Calculated properties

Within r2SCAN, rutile GeO₂ (P42/mnm) doped with Ce on 4.17% of the Ge sites (1.5×10²¹ cm⁻³) (periodic array of neutral dopants, at the undoped r2SCAN lattice, site symmetry mmm, no spin-orbit coupling) (remark: not checked against measurements; another form is close in energy, and other methods may prefer it) is found to have a zone-folding-corrected conduction-band group velocity relative to the undoped band's, at the Fermi level that one electron per dopant would give of 0.86, an unfolded conduction-band spectral weight at the Fermi level expected for one electron per dopant of 75 %, a Ce character of the conduction band at the Fermi level corresponding to one electron per dopant of 7.4 % and a site-projected conduction-band weight (replaced atom, before doping, at the level reached with one electron per dopant) of 2.3 %. P63mc AlN containing 1.3×10²¹ cm⁻³ of Si_Al substitutional defects (2.78% of Al sites) (periodic neutral doping, host r2SCAN lattice, single mirror plane at the site, without spin-orbit coupling) was studied in r2SCAN (remark: not checked against measurements; another form is close in energy, and other methods may prefer it), where its zone-folding-corrected conduction-band group velocity relative to the undoped band's, at the Fermi level that one electron per dopant would give equals 0.96, its unfolded conduction-band spectral weight at the Fermi level expected for one electron per dopant equals 86 %, its Si character of the conduction band at the Fermi level corresponding to one electron per dopant equals 5.8 % and its site-projected conduction-band weight (replaced atom, before doping, at the level reached with one electron per dopant) equals 1.8 %. Within TASK on r2SCAN geometries, GaAlAs2 (P-4m2) with Zn on 12.5% of the Ga sites (1.4×10²¹ cm⁻³) (ordered alloy, periodic array of neutral dopants, at the undoped r2SCAN lattice, no spin-orbit coupling) (remark: not checked against measurements) is found to have a doped-to-undoped band velocity ratio at the Fermi surface, corrected for supercell band folding of 0.98, a spectral weight of the unfolded band at the Fermi surface of 84 %, a Zn character of the band at the Fermi surface of 5.2 % and a replaced-atom character of the undoped band at the Fermi surface of 1.8 %. Within TASK on r2SCAN+rVV10 geometries, 2H-MoTe2 (space group P63/mmc) with Sb replacing 1% of the Te atoms (2.6×10²⁰ cm⁻³) (bulk layered compound, periodic impurities in the neutral charge state, lattice vectors from r2SCAN+rVV10 before doping, SOC off) (remark: not checked against measurements; the mass is rough, as the band is strongly mixed) is found to have a doped-to-undoped band velocity ratio at the Fermi surface, corrected for supercell band folding of 0.96. chlorine-doped cubic ZnS (space group F-43m), 1.56% S-site substitution, 4.0×10²⁰ cm⁻³ (periodically repeated neutral dopants, lattice constants fixed at the undoped r2SCAN values, no SOC) was studied in LAK on r2SCAN geometries (remark: not checked against measurements), where its doped-to-undoped band velocity ratio at the Fermi surface, corrected for supercell band folding equals 0.96, its spectral weight of the unfolded band at the Fermi surface equals 90 %, its Cl character of the band at the Fermi surface equals 2.3 % and its replaced-atom character of the undoped band at the Fermi surface equals 0.9 %. Within TASK on r2SCAN geometries, Zn2SnO4 (P4122) with substitutional Hf_Zn on 3.12% of Zn sites, 7.7×10²⁰ /cm³ (periodically repeated neutral dopants, site with 6 O neighbors, r2SCAN lattice constants of the pristine host, no SOC) (remark: not checked against measurements) is found to have a doped-to-undoped band velocity ratio at the Fermi surface, corrected for supercell band folding of 0.99, a spectral weight of the unfolded band at the Fermi surface of 98 %, a Hf character of the band at the Fermi surface of 0.6 % and a replaced-atom character of the undoped band at the Fermi surface of 0.5 %. Within r2SCAN, α-Ga2O3 (R-3c) doped with Nb on 1.56% of the Ga sites (6.5×10²⁰ cm⁻³) (periodically repeated neutral dopants, lattice constants fixed at the undoped r2SCAN values, no SOC) (remark: not checked against measurements; dopant states pin the Fermi level, so the carrier count is an estimate) is found to have a band velocity relative to the undoped band's (corrected for the array's band folding, conduction band, at the level that 0.5 electrons per dopant would reach) of 0.99, a spectral weight kept by the unfolded band (conduction band, at the level that 0.5 electrons per dopant would reach) of 98 %, a share of the band on Nb (conduction band, at the level that 0.5 electrons per dopant would reach) of 0.7 % and a share of the band on the replaced atom before doping (conduction band, at the level that 0.5 electrons per dopant would reach) of 0.9 %. Within TASK on r2SCAN geometries, bulk AlAs (F-43m) in which S substitutes for 6.25% of the As (N_S = 1.4×10²¹ cm⁻³) (periodically repeated neutral dopants, lattice constants fixed at the undoped r2SCAN values, no SOC) (remark: not checked against measurements) is found to have a doped-to-undoped band velocity ratio at the Fermi surface, corrected for supercell band folding of 1.03, a spectral weight of the unfolded band at the Fermi surface of 96 %, a S character of the band at the Fermi surface of 4.9 % and a replaced-atom character of the undoped band at the Fermi surface of 2.4 %. 2H-WSe2 (space group P63/mmc) with P replacing 1% of the Se atoms (3.2×10²⁰ cm⁻³) (bulk layered compound, periodic impurities in the neutral charge state, lattice vectors from r2SCAN+rVV10 before doping, SOC off) was studied in LAK on r2SCAN+rVV10 geometries (remark: not checked against measurements; the mass is rough, as the band is strongly mixed), where its doped-to-undoped band velocity ratio at the Fermi surface, corrected for supercell band folding equals 0.91. cubic BN (F-43m) with Se on 1.56% of the N sites (1.3×10²¹ cm⁻³) (periodic array of neutral dopants, at the undoped r2SCAN lattice, no spin-orbit coupling) was studied in LAK on r2SCAN geometries (remark: not checked against measurements), where its doped-to-undoped band velocity ratio at the Fermi surface, corrected for supercell band folding equals 0.98, its spectral weight of the unfolded band at the Fermi surface equals 90 %, its Se character of the band at the Fermi surface equals 4.3 % and its replaced-atom character of the undoped band at the Fermi surface equals 0.6 %. Within LAK on r2SCAN geometries, Ge-doped InAlP2 (P-4m2, 1.4×10²¹ cm⁻³, 12.5% of Al sites substituted) (ordered alloy phase, periodic dopants in the neutral charge state, undoped r2SCAN lattice vectors, spin-orbit effects omitted) (remark: not checked against measurements) is found to have a zone-folding-corrected conduction-band group velocity relative to the undoped band's, at the Fermi level that one electron per dopant would give of 0.96, an unfolded conduction-band spectral weight at the Fermi level expected for one electron per dopant of 90 %, a Ge character of the conduction band at the Fermi level corresponding to one electron per dopant of 10 % and a site-projected conduction-band weight (replaced atom, before doping, at the level reached with one electron per dopant) of 2.8 %. GaSb (F-43m) with Zn on 3.12% of the Ga sites (5.5×10²⁰ cm⁻³) (periodic array of neutral dopants, at the undoped r2SCAN+rVV10 lattice, no spin-orbit coupling) was studied in r2SCAN (remark: not checked against measurements), where its doped-to-undoped band velocity ratio at the Fermi surface, corrected for supercell band folding equals 1, its spectral weight of the unfolded band at the Fermi surface equals 97 %, its Zn character of the band at the Fermi surface equals 1.4 % and its replaced-atom character of the undoped band at the Fermi surface equals 0.7 %.